DFT results

compound; space group; case; method; remark; result; measured
intermetallic MnV5Cr2; I4/mmm, #139; -; r²SCAN+rVV10; doubtful: a missing or small moment may come from starting with too little spin, or none; formation energy from the elements -0.03 eV/atom; -
cesium indium chloride Cs2InCl5; P4/mmm, #123; uniaxial [100] strain of +0.5%; HSE06+BSE; -; "binding energy of the first direct exciton 1.365 eV; 589 nm refractive index with excitonic contributions included 1.787"; -
FeCo4AgGa2; P4/mmm; -; MACE-MPA-0 (machine-learned potential); -; bulk modulus B 166 GPa; -
C6H8O5; P2/c, #13; at p = 2 GPa; HSE06+D3; -; theoretical band-gap energy 3.79 eV; -
intermetallic CoNi3Pd4; R3m, #160; -; MACE-MPA-0 (machine-learned potential); -; bulk modulus B 176 GPa; -
intermetallic LaZn3Al; I4mm, #107; at p = 8 GPa; SevenNet-0 (machine-learned potential); -; atomic volume 18.2 A^3/atom; -
Sn2Ge2SeTe3; Cm; -; PBEsol; -; formation energy from the elements -0.21 eV/atom; -
intermetallic Mn4Fe2GaSn; Pmmm, #47; -; LDA (VWN); -; theoretical band-gap energy 0.00 eV; -
CaYB2Se6; R-3; -; HSE06; doubtful: the average over energy may be far from the value at the Fermi level itself, and can even change the other way; near-Fermi-level density of states (DOS, window half-width ≈ 0.2 eV) 0.604 states/eV per atom; -
chalcopyrite CuInTe2; -; -; HSE06; -; "cell length a 6.245 angstrom; c 12.53 angstrom; calculated density 5.891 g/cm^3; average nearest-neighbour interatomic distance 2.661 angstrom; shortest In–neighbor distance in the first coordination shell 2.812 angstrom; maximum distance from In to its first-shell neighbors 2.812 angstrom"; a = 6.17 Å (chalcopyrite, 300 K), density = 6.1 g/cm³ (chalcopyrite)
intermetallic Pt2Ni3; Immm, #71; -; PBEsol; doubtful; "near-Fermi-level density of states (DOS, window half-width ≈ 0.2 eV) 1.471 states/eV per atom; largest on-site spin moment 0.676 μ_B"; -
C6H9N3S2; P2_1, #4; (001) biaxial strain, ε_∥ = +2.4%, ε_⊥ = 0; HSE12; -; effective mass of electrons 2.48 m_0; -
intermetallic AgIn4; I4_1/a, #88; -; PET-OMat-S (machine-learned potential); -; "elastic constant C44 3.83 GPa; Voigt-Reuss-Hill Poisson ratio ν_VRH 0.439; polycrystalline P-wave velocity 2.441 km/s; polycrystalline shear wave velocity 0.807 km/s; Debye temperature from elastic wave velocities 92.67 K"; -
strontium cadmium fluoride SrCd2F6; C2/m, #12; -; HSE06; -; theoretical minimum vertical band gap 6.104 eV; -
Gd2MoO6; I-42m; -; r2SCAN; -; "hole effective mass (harmonic mean over directions) 2.304 m_0; largest on-site spin moment 6.753 μ_B"; -
tungsten tin selenide WSnSe4; Cm, #8; -; r2SCAN; doubtful: it includes the strain energy of another functional's geometry; formation energy from the elements -0.22 eV/atom; -
Sr2CaCl6; Immm; -; r²SCAN0; -; theoretical minimum vertical band gap 7.626 eV; -
MgHfTe2; P63/mmc; -; mBEEF; -; formation energy from the elements -0.70 eV/atom; -
strontium scandium oxide Sr3Sc2O6; I4/mmm, #139; under +6.75% shear between [100] and [001]; r²SCAN+rVV10; -; hole effective mass (harmonic mean over directions) 1.300 m_0; -
MgZn4O5; Immm; +2% biaxial strain in the (001) plane; r2SCAN; -; effective mass of electrons 0.23 m_0; -
Fe3CoPtNi7; Pmmm; +1% biaxial strain in the (001) plane, other dimensions held; HSE06; -; "near-Fermi-level density of states (DOS, window half-width ≈ 0.4 eV) 0.202 states/eV per atom; degree of spin polarisation around E_F -5.21 %; largest on-site spin moment 3.538 μ_B; energy difference ΔE with respect to the unstrained lattice 2.907 meV atom⁻¹; avg. in-plane stress (+ = tension) 3.826 GPa"; -
manganese sulfide MnS2; P-3m1, #164; -; MVS; -; "near-Fermi-level density of states (DOS, window half-width ≈ 0.2 eV) 0.192 states/eV per atom; mean carrier speed at the Fermi energy 3.448 10⁵ m/s; degree of spin polarisation around E_F 91.35 %; largest on-site spin moment 3.330 μ_B"; MnS2 (Pa-3): ordered moment = 5 μB (for Mn, 4.2 K)
Pt2NiZn; I4/mmm; spins alternating (110) planes; AM05; -; "near-Fermi-level density of states (DOS, window half-width ≈ 0.4 eV) 1.012 states/eV per atom; largest on-site spin moment 0.639 μ_B"; -
SiSe2; P-3m1, #164; in the SiS2 lattice; optB88-vdW; doubtful: the gap is so narrow that the bands may be crossed or inverted; theoretical band-gap energy 0.02 eV; unstrained SiSe2 (phase not stated): band gap = 2.4 eV